Calculated properties

With SevenNet-l3i5 (machine-learned potential), we obtain for KYTi2O6 (Amm2) a volume of 12.2 Å³/atom. Calculations on ordered Ga₀.₇₅Al₀.₂₅N (P3m1) ((0001) in-plane biaxial strain of +1%) with r²SCAN yield a volume of 11.3 Å³/atom. Calculations on TiSiO₄ (P3̄m1) with WC yield a volume of 20.5 Å³/atom. Calculations on CdGa₉ (Amm2) (at a pressure of 2.5 GPa) with r²SCAN yield a volume of 17.8 Å³/atom.